According to r²SCAN+rVV10, the reaction Zn-O + CH3OH → Zn-OCH3 + H-O of one molecule with one Zn-O bond in non-crystalline InGaZnO4 (for cleavage of one typical 2.01 Å bond between the Zn under attack (bound to 4 O) and the departing O (bound to 2 Zn and 2 In, at 107°, 118° and 127° to that bond)) (remark: this method missed its lab check on reaction energies; a learned potential made the glass; other bonds change too; the search is unsure in glasses with a metal; the molecule falls apart with no barrier; includes a lasting rearrangement of the glass) has an energy of the product minus that of the free molecule plus the empty glass of 1.77 eV.

According to r2SCAN, a vacancy of O next to a vacancy of O in monoclinic HfO2 (P21/c) (on the O site with 4 Hf neighbours at a mean 2.20 Å and the O site with 3 Hf neighbours at a mean 2.08 Å, net spin 0 μB at charge +2 and 1 μB at charge +1, in a metastable form at charge +2) (remark: the pair isn't bound at some charges; the host also self-traps holes; such values missed their lab check) has an emission linewidth at 0 K for hole capture by the +1 charge state of 0.44 eV.

At the ωB97M-V/SMD//B3LYP-D4 level, the aqueous reaction of water with the SiGe model cluster SiH(GeH3)2-OH that breaks the Si–O bond (associative mechanism, in pure water, 3 extra water molecules treated explicitly) (remark: this method missed its lab check) shows an electronic energy of the entrance-channel complex relative to the separated-reactant asymptote of -36.6 kJ/mol, an electronic energy change from the isolated reactants to the first TS (silicon–oxygen bond formation and 2 hydrogen transfers) of 40.4 kJ/mol, an electronic energy ΔE of the addition intermediate referenced to the free reactants of 37.8 kJ/mol, a ΔE_el(TS2, Si–O cleavage + 2 H transfers) vs. separated reactants of 43.3 kJ/mol and an electronic energy ΔE of the product complex referenced to the free reactants of -36.4 kJ/mol.

At the ωB97M-V/C-PCM//B3LYP-D4 level, the cleavage of the Si–Si bond in the Si cluster model Si(SiH3)(OH)2-SiH3 by aqueous HF2⁻ (plus 2 explicit H2O, etchant conc. 1 M, proceeding associatively) (remark: this method missed its lab check) shows a G(reactant complex) − G(separated reactants) at 25 °C of 6.9 kJ/mol, a free energy of activation from the separated reactants to the first transition state at 25 °C (Si–F bond formation with 2 hydrogen transfers) of 46.0 kJ/mol, a relative free energy ΔG of the adduct IM1 at 25 °C (separated reactants taken as zero) of 21.5 kJ/mol, a Gibbs energy change from the separated reactants to transition state 2 (Si–Si bond scission) at 25 °C of 48.8 kJ/mol, a ΔG of the second intermediate vs. separated reactants (bond broken, new group bound to the center, 25 °C) of 29.1 kJ/mol and a ΔG(separated reactants → product complex) at 25 °C of -112.2 kJ/mol.

According to optB86b-vdW on r²SCAN geometries, scandium at the zirconium position in hexagonal ZrB2 (P6/mmm) (Δμ_i ≤ 0 and vacancy E_f ≥ 0 as the only bounds on the rich limits, no limits from other compounds) (remark: not checked against measurements; may not be converged with the cell's size) has a solution energy of Sc under Zr-rich conditions, relative to bulk Sc of 0.05 eV and a solution energy of Sc under B-rich conditions, relative to bulk Sc of -3.10 eV.

At the HSE06 ΔSCF level, an O atom (bonded to 2 Zr at 2.06 to 2.22 Å and 2 Hf at 2.11 to 2.38 Å; 2.7 Å from the defect's centre; 2.9 Å into the orthorhombic Hf0.5Zr0.5O2 from the interface) at an O vacancy (charge +2; 4.5 Å into the orthorhombic Hf0.5Zr0.5O2 from the interface) in a stack of orthorhombic-phase (100) Hf0.5Zr0.5O2 on top of a-SiO2 (remark: atoms' shifts narrowly missed their lab check; one small model of the interface; the alloy is an ordered stand-in) shows an O 1s core-level binding energy shift, referenced to the mean line inside orthorhombic Hf0.5Zr0.5O2 without the defect of 0.71 eV.

At the LC-ωPBE-D3(BJ)/SMD//B3LYP-D4 level, the aqueous cleavage of the In-P bond of In(OH)2(H2O)-PH2 (a cluster model of InP) by HF (4 further explicit waters, etchant at 1 mol/L, a path on which the metal first binds the new group) (remark: this method missed its lab check; the metal has fewer neighbors than in many solids, so may react far more easily than its film; the metal may hold too few waters; ωB97M-V's barriers on metals are below measured ones) shows a Gibbs energy of activation at 25 °C taken as the largest increase from the reactants or any preceding minimum on or off the reaction path of 65.6 kJ/mol and a log10 of the per-bond transition state theory rate in s⁻¹ at 25 °C in 1 M etchant of 1.3.

According to r²SCAN with HSE06 band edges, a tungsten interstitial defect in zinc-blende ZnS (F-43m) (remark: a lower state may be missing; spin-orbit coupling matters here, and is left out; less sure for a partly filled d or f shell; an unsure finite-size correction; the host's gap may be too narrow) has a (3+/2+) CTL above the VBM of 1.03 eV and a (3+/2+) CTL below the CBM of 2.35 eV.

At the DD-PBE0 on HSE06 geometries level, Cd on Al's site in alpha-Al2O3 (R-3c) (charge +1, spin 1, about C3 symmetry, nucleus: Al with 6 O at 1.82 to 1.96 Å, 1.9 Å from the atom with the most spin, mean of 3 alike) shows a ²⁷Al nuclear quadrupole coupling constant (NQCC) of -2.93 MHz and a Voronoi spin population of the atom of -0.005 electrons.

According to PBEsol + harmonic transition-state theory on rescaled r²SCAN geometries and vibrations, interstitial oxygen diffusion in cubic ZrC (Fm-3m) (stable configuration: substitutional O on the C sublattice plus the ejected C atom) (remark: not checked against measurements; most of the impurity would be trapped at vacancies, so a measured diffusivity would be lower; reaching this path from the most stable site may cost more) has a common logarithm of the diffusion constant in m² s⁻¹ at 100 °C of -37.3, a common logarithm of the diffusion constant in m² s⁻¹ at 400 °C of -24.1, a common logarithm of the diffusion constant in m² s⁻¹ at 800 °C of -18.0, an activation energy for diffusion from the Arrhenius slope at 400 °C of 2.19 eV and a base-10 logarithm of the Arrhenius prefactor for diffusion in m²/s at 400 °C of -7.7.

At the r²SCAN+rVV10 level, the etch step (*P)2(*PCl)GaCl → the surface without it + GaCl(g) (GaCl leaving; once the site has reacted with 1 Cl2) on (110)-oriented GaP with a clean surface (cell area 1.25 nm²) (remark: it's only for a move to another site; the saddle may be that of another motion) shows a length of the shortest of 3 scissile Ga-P bonds in the transition-state geometry of 2.98 angstrom, a Ga–P separation at the saddle point (longest of 3 bonds broken in the reaction) of 5.24 angstrom and a lower bound on the imaginary frequency of the first-order saddle point of 171 cm⁻¹.

At the r2SCAN level, Pt migration by the vacancy mechanism in NbN (P-6m2) (on Nb's site, paired with a vacancy of Nb) (remark: not checked against measurements) shows a solute–vacancy binding energy (positive = attractive) of 0.99 eV.

At the r²SCAN ΔSCF on HSE06 geometries level, a Hf atom (bonded to 7 O at 2.03 to 2.22 Å; 2.1 Å from the defect's centre; 6.1 Å into the amorphous HfO2 from the other interface) at an O vacancy (charge +2; 4.4 Å into the amorphous HfO2 from the interface) in a stack of amorphous In3GaZn2O8 capped with amorphous HfO2 (remark: atoms' shifts narrowly missed their lab check; one small model of the interface; includes a wider rearrangement of the stack; atoms move off their sites; the defect has rebonded away from its first site; the frozen core made Hf's shifts 21% too large in test molecules) shows an E_B − ⟨E_B⟩ for Hf 4f (average taken inside the amorphous HfO2 without the defect) of 0.25 eV.

At the rev-vdW-DF2 level, RuCl4* + Al* → AlCl* + RuCl3* on RuAl(110) (mixed Al/Ru termination) (remark: this method missed its lab check) shows an activation barrier with respect to the separately adsorbed reactants of 0.63 eV.

At the RPBE//rev-vdW-DF2 level, bond scission in adsorbed SiCl3F yielding SiCl2F* + Cl* on the Ni/Si termination of NiSi(010) (Miller indices for b < a < c) (remark: the reactant is unbound in this method, so this means little) shows a forward activation barrier from the adsorbed reactant of 0.90 eV.

At the HSE06 on r²SCAN geometries level, the 3C polytype of SiC (F-43m) with manganese substituting for 3.12% of the carbon at a dopant density of 1.5×10²¹ cm⁻³ (neutral dopants repeated periodically, r2SCAN lattice constants of the undoped host, site symmetry m (C_s), SOC neglected) (remark: not checked against measurements; another form is close in energy, and other methods may prefer it) shows a computed mean position of the majority-spin Mn d level in the band gap with respect to the valence band top of 0.36 eV, a computed bottom of the majority-spin Mn d level in the gap, above the valence band edge of -0.45 eV, a computed upper edge of the majority-spin Mn d in-gap level relative to the VBM of 0.93 eV, an electron filling of the spin-majority Mn d-derived gap level of 100 % and a Mn character of the majority spin in-gap Mn d level of 56 %.

According to r2SCAN, cubic ZrN (Fm-3m) (under (110)[1-10] shear, all other stress components relaxed) (remark: past the first instability in r2SCAN) has a strain normal to the shear plane at 14% shear strain of 3.2 %, a strain normal to the shear plane at 17.5% shear strain of 5.2 %, a strain normal to the shear plane at 18.8% shear strain of 5.9 %, a strain normal to the shear plane at 21% shear strain of 7.2 % and a strain normal to the shear plane at 24.5% shear strain of 9.2 %.

At the r²SCAN with semicore states level, a Ga atom (bonded to 5 O at 1.87 to 2.03 Å) in amorphous GaZnO_x (Ga/Zn = 2/1) (quenched structure 8, no defects) (remark: such values missed their lab check; a learned potential made the glass) shows a C_Q (e²qQ/h) of ⁷¹Ga of -10.3 MHz.

At the r2SCAN level, the aluminum–hydrogen complex (Al_Ge–H_i) in quartz-type GeO2 (charge 0, atom: Al with 4 O at 1.71 to 1.89 Å, part of the defect) shows a ground-state Bader charge of Al of 2.50 e.

According to r²SCAN+rVV10, a single Zr adatom on Cu(100) has an energy change upon incorporation by exchange with a surface atom of -0.964 eV.

According to r²SCAN+rVV10, CH4 adsorbed on bare monoclinic ZrO2(001) (coverage 0.93 per nm², intact) (remark: the surface is metastable, as it has a lower form) has a total Bader charge summed over the adsorbate atoms, net of nuclear charge of 0.00 e and a vacuum level shift upon adsorption of -0.26 eV.

According to r²SCAN+rVV10, Hf adatom on a free-standing GaSe monolayer containing a single top-layer Se vacancy (remark: this method missed its lab check; the highest hop lies on one face, not in the crossing) has an E_TS (through-sheet penetration, free atom = 0) of -2.57 eV, an energy at the through-sheet saddle point with respect to bulk hafnium of 4.12 eV and an energy change from an adatom on the pristine sheet to the transition state for crossing the sheet of -1.53 eV.

According to rev-vdW-DF2, CHOH on CH2CHCH2-precovered Ru(0001) (2.9 CH2CHCH2/nm²) (A = 1.02 nm²) (remark: an adsorbed state may be short-lived) has a smallest bond length between C of the adsorbate and Ru of the surface of 2.06 angstrom, a smallest bond length between O of the adsorbate and Ru of the surface of 2.25 angstrom, a C–H bond length in the adsorbate of 1.11 angstrom, a C–O bond length in the adsorbate of 1.49 angstrom and an O–H bond length in the adsorbate of 0.98 angstrom.

According to rev-vdW-DF2, H2O adsorbed on Si-terminated PtSi(011) (axes b < a < c) precovered with 15.8 Si per nm² (1.58 nm² cell) (remark: the surface itself rearranges; the search may have missed a lower arrangement of the layer) has a q_Bader(ads) of -0.06 e, a ΔΦ_ads of -0.33 eV and a harmonic ν_max of the adsorbate of 3586 cm⁻¹.

At the transition-state theory with Eckart tunneling on r²SCAN-D4//ωB97X-D3(BJ) level, the gas-phase reaction W(CH3)5(NH2) + NH3 → W(CH3)4(NH2)2 + CH4 (remark: the same calculation in ωB97M-V missed its lab check on rates) shows a decadic logarithm of the reaction rate constant in cm³ per molecule per second at 100 °C in the high-pressure limit of -21.5, a decadic logarithm of the reaction rate constant in cm³ per molecule per second at 200 °C in the high-pressure limit of -20.2, a decadic logarithm of the reaction rate constant in cm³ per molecule per second at 300 °C in the high-pressure limit of -19.3 and a decadic logarithm of the reaction rate constant in cm³ per molecule per second at 400 °C in the high-pressure limit of -18.6.

According to ωB97M(2) with measured sublimation enthalpies and rev-vdW-DF2's formation energy of the solid, the reaction Ti(N(CH3)2)4(g) + Si2H6(g) → TiSi2(s) + 2 HN(CH3)2(g) + 2 CH3NCH2(g) + 3 H2(g) (remark: the same calculation in ωB97M-V missed its lab check) has a ΔH_r at 298 K of 1.37 eV.

At the harmonic transition-state theory on optB88-vdW//rev-vdW-DF2 level, the elementary step HCl* → Cl* + H* over the silicon-terminated (112) facet of tetragonal WSi2 with fluorine preadsorbed at 12.1 atoms nm⁻² (A = 1.24 nm²) (remark: the same calculation in rev-vdW-DF2 missed its lab check on clean surfaces' barriers; the surface itself rearranges; the layer has a lower arrangement that the search missed; the layer rearranges into a higher form than its reference, and a lower one may exist; the search may have missed a lower arrangement of the layer; may include a further rebuilding of the surface; the saddle is mainly another motion than the bond's breaking) shows a log₁₀ of the forward rate constant k_f (s⁻¹) at 200 °C of 3.6, a log₁₀ of the forward rate constant k_f (s⁻¹) at 300 °C of 5.0 and a log₁₀ of the forward rate constant k_f (s⁻¹) at 400 °C of 6.1.

At the HSE06 on r²SCAN+rVV10 geometries level, monoclinic Hf0.75Zr0.25O2, space group P21/c, doped with scandium (12.5% of cation sites) and containing 3.12% compensating oxygen vacancies (fully relaxed Hf21Zr7Sc4O62 supercell, one special quasi-random structure) (remark: not checked against measurements) shows a HOMO offset relative to the polar orthorhombic Pca2_1 phase, with levels aligned at the anions of 0.05 eV and a CBO with respect to the polar Pca21 phase, aligned at the anions of -0.25 eV.

At the HSE06 ΔSCF on r²SCAN+rVV10 geometries level, a Si atom (in C4H12NSi; bonded to 2 H and N, and to O of the surface) of the adsorbed product of the step O-H* + SiH2(NEt2)2 → O-SiH2(NEt2)* + HNEt2 on Si(100)-(2×1), with one OH and one H on each dimer, and every OH on the same side of the row (coverage 0.85 per nm²) (remark: not checked against measurements; the surface is metastable, as it has a lower form; the product may have lower forms) shows a Si 2p3/2 core-level shift (CLS) vs. gas-phase BDEAS Si bonded to 2 H and 2 N of -0.01 eV.

At the DD-PBE0 on HSE06 geometries level, substitutional gold in cubic C (Fd-3m) (charge -1, spin 1, about C3v symmetry, nucleus: Au with 6 C at 1.89 to 2.54 Å, part of the defect and with the most spin) (remark: transition-metal guests' couplings missed their lab check; the orbital term is left out, and may be large) shows an isotropic hyperfine parameter a for ¹⁹⁷Au of -57.3 MHz and a dipolar part T of the ¹⁹⁷Au hyperfine coupling (A∥ = a_iso + 2T) of -18.5 MHz.

According to LAK on r²SCAN geometries, an O atom (bonded to 3 Ga; 3.39 Å from the defect) at an O vacancy holding two H (charge 0; as two H on metals; the missing O was bonded to 3 Ga; nearest metals Ga at 1.9 Å, Ga at 2.1 Å, Ga at 2.6 Å, Ga at 3.0 Å and Ga at 3.4 Å) in amorphous GaZnO_x (Ga/Zn = 5/1) (remark: such values missed their lab check; a learned potential made the glass) has a ¹⁷O quadrupolar coupling constant C_Q of 2.07 MHz.

At the rev-vdW-DF2 level, solid V(iPr-amd)(C5Me5)Cl (4 formula units per primitive cell of the P21/c molecular crystal) (remark: this method missed its lab check on differences between like compounds; this functional's sublimation energies depend on the pseudopotentials) shows a static sublimation energy without vibrational contributions of 129.9 kJ/mol, a latent heat of sublimation at 298 K, estimated by subtracting 2RT from the static energy of 124.9 kJ/mol, an E(unrelaxed isolated molecule) − E(crystal per molecule) of 136.1 kJ/mol and an energy of the gas-phase optimised molecule relative to the isolated molecule in its crystal conformation of -6.2 kJ/mol.